Computed values

An F atom (bonded to Mo, and to Mo of the surface) of intact adsorbed MoF6 on Mo(110), with half a layer of O in threefold hollows (2×1) (coverage 0.89 per nm²) was studied in r2SCAN ΔSCF on r2SCAN+rVV10 geometries (remark: its lab check passed, but had no case like this; partly dissociated, with a bond stretched by over 18%; at best metastable, as a reacted form is lower; a bond of the surface opens), where its F 1s BE (vs. EF, one-point calibration to experiment) equals 684.56 eV.